Calculated properties

MgGa (No. 2) was studied in HSE03, where its near-Fermi-level density of states (DOS, window half-width ≈ 0.4 eV) equals 0.281 states/eV per atom.
a (1 0 0)-oriented CaNi₄Sb₂ surface (No. 136) (7.5 Å thick layer) was studied in HSE, where its calculated electronic band gap equals 0.0 eV.